Calculated properties

Compound; Space group; Case; Theory; Remark; Dipolar hyperfine coupling constant T of ¹⁸⁹Os (A∥ = A_iso + 2T) [MHz]
baddeleyite (zirconium oxide); -; Os at the Zr position (OsZr), charge +1, spin 3/2, about C1 symmetry, nucleus: Os with 6 O at 1.90 to 2.04 Å, part of the defect and with the most spin; HSE06; "transition-metal guests' couplings missed their lab check; the orbital term is left out, and may be large; the isotropic part lacks core polarization; in a test radical the isotropic part was over 25% off the all-electron value"; 5.06
wurtzite AlN; P63mc; Os on Al's site, charge 0, spin 1/2, about Cs symmetry, nucleus: Os with 4 N at 2.00 to 2.14 Å, part of the defect and with the most spin; PBEsol on HSE06 geometries; "transition-metal guests' couplings missed their lab check; the orbital term is left out, and may be large; the isotropic part lacks core polarization"; 80.3
m-hafnium dioxide; -; Os at the Hf position (OsHf), charge +2, spin 1, about C1 symmetry, nucleus: Os with 7 O at 1.88 to 2.09 Å, part of the defect and with the most spin; PBEsol on HSE06 geometries; "transition-metal guests' couplings missed their lab check; the orbital term is left out, and may be large; the isotropic part lacks core polarization"; 22.1